First-principles data

compound	space group	system	method	result
tetragonal silver mercury aluminum sulfide AgHg$_{2}$AlS$_{4}$(100) surface	I-42m	2 S termination above AgHg$_{2}$Al, from the bulk band edges	HSE06	ionisation energy 7.1 eV
orthorhombic Cd$_{2}$Sr$_{5}$Sb$_{5}$F(010) surface	Cmcm	Sr termination above 2 Cd, 2 Sb, F, Sb, 2 Sr, 2 Sr, Sb, F, 2 Sb, 2 Cd, Sr and Sr	r2SCAN+rVV10	electron work function 3.7 eV
tetragonal AcSF	P4/nmm	Fe-for-Ac substitution (Fe$_\text{Ac}$)	r2SCAN with HSE06 band edges	number of unpaired spins in charge state +1 4; number of unpaired spins in charge state 0 5; number of unpaired spins in charge state -1 4
PtSi3As2	P1	Pt vacancy, site 1a at 0 0 0, in the growth that favours it most	r2SCAN with HSE06 band edges	E$_{form}$ (E$_{F}$ at midgap) 3.08 eV
orthorhombic scandium tungstate (Sc$_{2}$W$_{3}$O$_{12}$)	Pbcn	Mg-for-Sc substitution (Mg$_\text{Sc}$)	r2SCAN with HSE06 band edges	zero-phonon line energy E$_{ZPL}$ for capture of an electron by the defect with charge 0 4.43 eV; d$_{FC}$ (electron capture, initial charge state 0) 0.96 eV; average vibrational quantum for electron capture by a centre of charge 0 76 meV; lower bound on the Huang–Rhys factor S for electron capture in charge state 0 12.6; classical barrier for nonradiative electron capture in the 0 charge state 3.17 eV; luminescence band maximum for radiative capture of an electron by the defect with charge 0 3.48 eV
SrZnNiF6	P-31c	(10-11) surface, ending in F over F and Zn and, on the other side, ending in F over F and Ni	r2SCAN+U	mean specific surface energy 0.71 J/m2; offset of occupied surface levels above the VB edge 0.36 eV; energy separation of unfilled surface states below the conduction-band bottom 1.12 eV; mean direction-averaged surface stress (tensile positive) 0.4 N/m
scheelite-type potassium pertechnetate	-	F-for-O substitution (F$_\text{O}$)	r2SCAN with HSE06 band edges	0–0 transition energy for hole capture starting from charge state 0 3.01 eV; lattice relaxation energy for hole capture by the 0 charge state 0.85 eV; mean phonon energy E$_{ph}$ for capture of a hole by the 0 charge state 68 meV; lower bound on the Huang–Rhys factor S for hole capture in charge state 0 12.5; classical barrier height E$_{b}$ for nonradiative h⁺ capture at q = 0 1.37 eV; peak photon energy emitted if hole capture by the 0 charge state is radiative 2.16 eV
Ca3Ge0.476Pb0.524O	Pm-3m	random alloy	r2SCAN	mean nearest-neighbour Ca–Ge distance 3.35 Å; mean nearest-neighbour Ca–Pb distance 3.40 Å
ZnSnSb2	I-42d	(001) surface, ending in half a plane of Sb over ZnSn, from the bulk band edges	HSE06	ionisation energy 4.8 eV
WSe$_{1.5}$Te$_{0.5}$	P6$_{3}$/mmc	configurationally random alloy	HSE06	band gap from the valence band maximum to the conduction band edge at K 1.68 eV
4H-silicon carbide	-	As–Ge defect pair (As$_\text{Si}$–Ge$_\text{Si}$)	HSE06	total magnetic moment in charge state +1 0 Bohr magnetons
rhombohedral calcium zirconium phosphate (CaZr$_{4}$(PO$_{4}$)$_{6}$)	R-3	(01-12) surface, P termination above O, from the bulk band edges	HSE06	ionisation energy 9.7 eV